{"compound": "α-quartz SiO2(0001) with 9.7 geminal silanols per nm², after replacing 3.5 OH per nm² by F", "system": "1.44 nm² cell", "method": "r2SCAN+rVV10", "highest occupied level of the slab (relative to vacuum) [eV]": -8.38, "lowest unoccupied level of the slab (relative to vacuum) [eV]": -2.06}
{"compound": "bare tungsten(110)", "system": "reaction HCOOH → CHO2* + H* (by C-H scission), in-plane cell area 1.13 nm²", "method": "r2SCAN+rVV10", "Bader charge of the reacting C atom at the transition state [e]": 0.80, "Bader charge of the reacting H atom at the transition state [e]": -0.12}
{"compound": "oxygen vacancy (V_O) close to the interface between amorphous ZrO2 and amorphous SiO2", "system": "1.2 Å into the amorphous ZrO2 from interface 1, total charge 0, reaction: the O vacancy + H2 → 2 H on its cations", "method": "r2SCAN+rVV10", "remark": "one path at one site in one model; the bonds that change differ from those named; the H2 is bound to the site; may include a change elsewhere in the stack; not checked against measurements", "energy of the initial state relative to the neutral site alone and H2 in the gas [eV]": 0.25, "energy of the transition state relative to the neutral site alone and H2 in the gas [eV]": 0.32, "energy of the final state relative to the neutral site alone and H2 in the gas [eV]": -1.32}
{"compound": "the gas-phase dissociative electron attachment e⁻ + MoCp(CO)(NO) → MoCp(CO)⁻ + NO", "method": "ωB97M-V//ωB97X-D3(BJ)", "remark": "not checked against measurements; far from the other functionals; a ground state's spin is unsure", "thermochemical threshold energy at 0 K [eV]": 2.22}
{"compound": "the gas-phase reaction Zr(nPr)(NMe2)3 → Zr(NMe2)3 + nPr", "method": "a collision-limit estimate on CCSD(T)//PBE0-D3(BJ)", "remark": "not checked against measurements", "log10 of an upper bound on the high-pressure rate constant in s⁻¹ (200 °C)": -12.2, "log10 of an upper bound on the high-pressure rate constant in s⁻¹ (300 °C)": -6.6, "log10 of an upper bound on the high-pressure rate constant in s⁻¹ (400 °C)": -2.7}
{"compound": "gas-phase reaction Hf(N(CH3)2)3Cp → Hf(N(CH3)2)2Cp + N(CH3)2", "method": "RPBE//PBE0-D3(BJ)", "remark": "not checked against measurements", "reaction enthalpy at 298 K [kJ/mol]": 296.8}
{"compound": "amorphous InGaZnO4 with 6.9 OH per nm²", "system": "Cl atom (bonded to B, and to Zn of the surface) of intact adsorbed BCl3, coverage 0.86 per nm²", "method": "r2SCAN ΔSCF on r2SCAN+rVV10 geometries", "remark": "not checked against measurements; one small patch, and a learned potential made the glass; the surface is metastable, as it has a lower form; a bond of the surface opens", "core-level Cl 2p3/2 binding-energy shift (relative to Cl bonded to B in gaseous BCl3) [eV]": -2.88, "initial-state part of the Cl 2p3/2 shift (relative to Cl bonded to B in gaseous BCl3) [eV]": -1.00, "final-state (screening) part of the Cl 2p3/2 shift (relative to Cl bonded to B in gaseous BCl3) [eV]": -1.88}
{"compound": "one Al atom on free-standing monolayer 1H-MoS2 with a 21.8° tilt boundary of pentagons and heptagons, with S-S bonds", "system": "where it lands", "method": "r2SCAN+rVV10", "remark": "the spin state depends on the k-mesh", "Hirshfeld moment of Al [μB]": 0.01, "net spin moment [μB]": 3}
{"compound": "zinc-blende ZnS(110), with one H2S for each top Zn, a third of them split into SH and H", "system": "N atom (in C6H18HfN3; bonded to 2 C and Hf; one of 3 alike) of the adsorbed product of the step S-H* + Hf(NMe2)4 → S-Hf(NMe2)3* + HNMe2, coverage 0.82 per nm²", "method": "PBEsol ΔSCF on r2SCAN+rVV10 geometries", "remark": "not checked against measurements; the surface is metastable, as it has a lower form; the product may have lower forms", "core-level N 1s binding-energy shift (relative to N bonded to 2 C and Hf in gaseous Hf(NMe2)4) [eV]": -0.68}
{"compound": "the third transition state in the aqueous oxidation of the Ge-Si bond of Ge(SiH3)F2-SiH3 (a cluster model of SiGe) by peracetic acid", "system": "3 further explicit waters, etchant at 1 mol/L, multistep oxidation; at this point: Ge-O forms, O-O breaks and H transfer", "method": "ωB97M-V/SMD//B3LYP-D4", "Ge-Si Wiberg bond order (bond to the leaving group)": 0.20, "intrinsic atomic orbital charge on the central Ge [e]": 0.62, "intrinsic atomic orbital charge on the leaving Si [e]": 0.91, "Ge-O Wiberg bond order (forming bond)": 0.08}
{"compound": "amorphous InGaZnO_x (In/Ga/Zn molar ratio 1/2/1)", "system": "In atom (neighbours O at 2.02, 2.05, 2.23, 2.29, 2.33 and 2.60 Å; nearest metal Ga at 3.24 Å; 2.66 Å from the defect) at interstitial H (charge +1; as a hydroxyl; nearest metals Ga at 2.5 Å, In at 2.7 Å, Zn at 2.7 Å, In at 2.9 Å and Ga at 2.9 Å)", "method": "HSE06 ΔSCF on r2SCAN geometries", "remark": "not checked against measurements; a learned potential made the glass; without the cell's charged background, about 0.2 eV higher per unit of positive charge", "core-level In 3d binding-energy shift (relative to its element's mean in the defect-free film) [eV]": 0.33}
{"compound": "amorphous InGaZnO_x (In/Ga/Zn molar ratio 3/1/2)", "system": "In atom (bonded to 6 O at 2.09 to 2.35 Å), melt-quench model no. 7, without defects", "method": "LAK on r2SCAN geometries", "remark": "such values missed their lab check, which had only other elements; a learned potential made the glass", "quadrupole coupling C_Q of ¹¹⁵In [MHz]": -280}
{"compound": "a-SiO2-coated a-InGaZnO4", "system": "O vacancy with added H (charge +3; 1.2 Å into the amorphous InGaZnO4 from the interface; nearest its centre are H at 0.0 Å, O at 1.0 Å and O at 1.8 Å) in a stack", "method": "PBEsol on HSE06 geometries", "remark": "atoms' shifts narrowly missed their lab check; one small model of the interface; includes a wider rearrangement of the stack; atoms move off their sites; the passivant doesn't stay bonded at the defect", "initial-state O 1s binding-energy shift caused by the defect (one atom 2.8 Å from the defect's centre, the higher in value of 2 sorts there) [eV]": 0.95, "initial-state Si 2p binding-energy shift caused by the defect (one atom 2.9 Å from the defect's centre) [eV]": 0.98, "initial-state In 3d binding-energy shift caused by the defect (one atom 2.9 Å from the defect's centre) [eV]": 0.49, "initial-state In 3d binding-energy shift caused by the defect (one atom 3.1 Å from the defect's centre) [eV]": 1.48, "initial-state O 1s binding-energy shift caused by the defect (one atom 3.2 Å from the defect's centre) [eV]": 0.60, "initial-state Zn 2p binding-energy shift caused by the defect (one atom 3.3 Å from the defect's centre) [eV]": 0.52}
{"compound": "gas-phase reaction Ru(cod)(CO)3 → Ru(CO)3 + cod", "system": "cod: 1,5-cyclooctadiene", "method": "a collision-limit estimate on ωB97M(2)//PBE0-D3(BJ)", "remark": "not checked against measurements", "log10 of an upper bound on the high-pressure rate constant in s⁻¹ (200 °C)": -10.2, "log10 of an upper bound on the high-pressure rate constant in s⁻¹ (300 °C)": -4.9, "log10 of an upper bound on the high-pressure rate constant in s⁻¹ (400 °C)": -1.2}
{"compound": "InGaZnO4 (R3m) containing 3.1×10²¹ cm⁻³ of Hf_Ga defects (25% of Ga sites)", "system": "Ga/Zn layer-ordered crystal, periodic neutral dopants, pristine r2SCAN cell, no SOC", "method": "TASK on r2SCAN geometries", "remark": "the same calculation in HSE06 missed its lab check; the Fermi level is uncertain", "Fermi level above the valence band edge [eV]": 4.637, "rise of the absorption edge [eV]": 1.975}
{"compound": "gas-phase reaction ScCp2(OtBu) → ScCp2 + OtBu", "method": "ωB97M(2)//PBE0-D3(BJ)", "remark": "not checked against measurements", "bond dissociation enthalpy at 298 K [kJ/mol]": 461.0}
{"compound": "single W adatom on Si(100)-(2×1), with one OH and one H on each dimer, and every OH on the same side of the row", "system": "surface reaction allowed", "method": "r2SCAN+rVV10", "remark": "this method missed its lab check; an atom lies within the surface; it reacts with the surface, and a lower structure may well be missing", "binding energy against the free atom (positive if bound) [eV]": 4.37}
{"compound": "an isolated pair of neutral Co and Hg atoms", "system": "lowest electronic state found, classical scattering by the repulsive part of the potential, by centre-of-mass energy", "method": "scalar-relativistic PBE0", "remark": "not checked against measurements", "momentum-transfer cross section (at 100 eV) [Å²]": 4.64, "momentum-transfer cross section (at 300 eV) [Å²]": 2.90, "momentum-transfer cross section (at 1000 eV) [Å²]": 1.63, "momentum-transfer cross section (at 3000 eV) [Å²]": 0.913}
{"compound": "zinc-blende BP", "space_group": "F-43m", "system": "interstitial C, charge +1, 1 unpaired electron, no free-carrier scattering", "method": "PBEsol (partly with r2SCAN force constants) + T-matrix and Boltzmann transport", "remark": "the same calculation in r2SCAN missed its lab check on dopants that give free carriers; leaves out scattering by the defect's spin or reorientation; from a small supercell, whose images affect the defect strongly", "lattice thermal conductivity at 300 K (1e17 defects/cm³) [W/(m K)]": 493, "lattice thermal conductivity at 300 K (1e18 defects/cm³) [W/(m K)]": 472, "lattice thermal conductivity at 300 K (1e19 defects/cm³) [W/(m K)]": 360, "lattice thermal conductivity at 300 K (1e20 defects/cm³) [W/(m K)]": 179, "lattice thermal conductivity at 300 K (1e21 defects/cm³) [W/(m K)]": 65.6}
{"compound": "dissociative attachment process e + SiF3Cl → F + SiF2Cl⁻ in the gas phase", "method": "CCSD(T)//ωB97X-D3(BJ)", "remark": "not checked against measurements", "thermochemical threshold energy at 0 K [eV]": 4.34}
{"compound": "gas-phase dissociative ionization e⁻ + InH(OMe)2 → InH(OMe) + OCH3⁺ (rearranged) + 2 e⁻", "method": "PBE0-D3(BJ)//ωB97X-D3(BJ)", "remark": "not checked against measurements", "thermochemical threshold energy at 0 K [eV]": 10.25}
{"compound": "yttrium osmium boride (YOsB4)", "space_group": "Pbam, no. 55", "system": "at the r2SCAN equilibrium geometry, lattice constants ordered c < a < b", "method": "DFT (PBEsol)", "product ρλ of resistivity and mean free path (constant mean free path, along a) [×10⁻¹⁶ Ω m²]": 24.7, "product ρλ of resistivity and mean free path (constant mean free path, along b) [×10⁻¹⁶ Ω m²]": 25.7, "product ρλ of resistivity and mean free path (constant mean free path, along c) [×10⁻¹⁶ Ω m²]": 33.2, "product ρλ of resistivity and mean free path (constant mean free path, from the conductivity's mean over directions) [×10⁻¹⁶ Ω m²]": 27.4}
{"compound": "ferroelectric o-phase (Pca21) HfO2 (001) layer between two grounded Re (0001) contacts", "system": "single-domain film of 8 cation planes, atomically sharp contacts to hcp rhenium strained to match it, polarization with respect to the cubic fluorite phase", "method": "TASK on r2SCAN+rVV10 geometries", "remark": "not checked against measurements; the electrode is strained by up to 5.3%", "out-of-plane electric field in the film (negative if it opposes the polarization) [MV/cm]": 6.7}
{"compound": "Si on Hf's site in a stack of amorphous HfO2 between TaN(001) electrodes with 4.8 more O per nm²", "system": "3.0 Å from the electrode's outer plane at interface 1, at a site bonded to 1 N + 6 O, 8.0×10¹³ per cm²", "method": "HSE06 hybrid DFT", "remark": "one site in one model; includes a wider rearrangement of the stack; another form of the defect shifts it differently; only its sign was checked against measurements", "shift of the electron barrier (positive if the effective work function rises) [eV]": -0.12}
{"compound": "pair of neutral Mn and I atoms in vacuum", "system": "lowest electronic state obtained, classical binary collision, repulsive part of the potential only, energy in the centre-of-mass frame", "method": "scalar-relativistic LDA", "remark": "not checked against measurements", "momentum-transfer cross section (at 100 eV) [Å²]": 4.52, "momentum-transfer cross section (at 300 eV) [Å²]": 2.82, "momentum-transfer cross section (at 1000 eV) [Å²]": 1.49, "momentum-transfer cross section (at 3000 eV) [Å²]": 0.785}
{"compound": "nickel silicide (NiSi2)", "system": "(335) surface, CaF2 type, unreconstructed, vicinal of (111), intact Si-Ni-Si terrace layer, 3rd lowest-energy edge (PBEsol, midpoint μ), min. CN = 4 at Ni, ΔN_Si = −1 per period vs. bulk + terraces", "method": "r2SCAN+rVV10 on rescaled PBEsol geometries", "remark": "not checked against measurements", "surface energy (chemical potentials midway between the pure elements' limits) [J/m²]": 1.66}
{"compound": "a 6-atom Pt cluster on monolayer MoS2", "system": "lowest flat-lying form", "method": "r2SCAN+rVV10", "shortest Pt-Pt distance within the cluster [Å]": 2.54, "shortest distance to a surface S atom [Å]": 2.20, "net Bader charge on the cluster [e]": 0.00, "net Hirshfeld spin moment on the cluster [μB]": 1.2, "adhesion energy against the free cluster frozen in this shape (positive if bound) [eV]": 4.89}
{"compound": "dissociation of adsorbed PH3 into adsorbed PH2 and H on Ir(111)", "method": "harmonic transition-state theory on RPBE//rev-vdW-DF2", "remark": "the saddle is mainly another motion than the bond's breaking", "log10 of the forward rate constant in s⁻¹ (200 °C)": 8.4, "log10 of the forward rate constant in s⁻¹ (300 °C)": 9.0, "log10 of the forward rate constant in s⁻¹ (400 °C)": 9.4, "log10 of the backward rate constant in s⁻¹ (300 °C, per site at unit coverages)": 3.8, "log10 of the reaction probability per collision from the gas (300 °C)": 0.0}
{"compound": "amorphous gallium-zinc oxide (1:1 Ga:Zn)", "system": "Ga atom (bonded to 4 O at 1.84 to 1.90 Å), melt-quench model no. 1, without defects", "method": "r2SCAN meta-GGA", "remark": "such values missed their lab check; a learned potential made the glass", "quadrupole coupling C_Q of ⁷¹Ga [MHz]": 7.3, "field-gradient asymmetry η": 0.68}
{"compound": "SiC", "space_group": "P6_3mc, no. 186", "system": "recoil event initiated on the carbon sublattice, 4H structure, one of the nonequivalent lattice sites, 4-fold coordinated by Si, 192-atom simulation cell, T = 0 K, initial velocity along [0.59 -1 0.41 -0.04] at 34° to a nearest-neighbor direction, aimed 0.4 Å wide of the C atom 3.0 Å ahead", "method": "r2SCAN molecular dynamics", "remark": "not checked against measurements; from the kinematics of one head-on collision with a free atom", "minimum H ion energy to give the threshold recoil (for any lasting damage) [eV]": 99.4, "minimum He ion energy to give the threshold recoil (for any lasting damage) [eV]": 37.9, "minimum B ion energy to give the threshold recoil (for any lasting damage) [eV]": 28.5, "minimum F ion energy to give the threshold recoil (for any lasting damage) [eV]": 29.9, "minimum Ar ion energy to give the threshold recoil (for any lasting damage) [eV]": 39.9, "minimum As ion energy to give the threshold recoil (for any lasting damage) [eV]": 59.6}
{"compound": "threefold-coordinated N with a dangling bond (bonded to two Si and one Ga) near Si3N4/GaN interfaces on polar GaN faces", "system": "interface 1 between GaN (Ga face, (0001)) and amorphous Si3N4, 1.1 Å into the Si3N4", "method": "TASK", "remark": "one site in one model; one charge is only metastable; the glass itself may hold the carrier; the same calculation in HSE06 missed its lab check", "transition level above valence band of GaN (+1/0) [eV]": 0.48}
{"compound": "supported Pt_5 cluster on bare α-Al2O3(0001)", "system": "lowest-energy geometry found, no chemical reaction with the support", "method": "r2SCAN+rVV10", "remark": "this method missed its lab check; the flat form isn't level", "binding energy per atom against isolated adatoms (positive if bound) [eV]": 1.77, "energy to detach one atom as an isolated adatom [eV]": 2.10, "energy per atom relative to the bulk metal [eV]": 1.90, "binding energy per atom against free atoms (positive if bound) [eV]": 4.21, "energy to split into adsorbed clusters of 3 and 2 atoms [eV]": 2.56}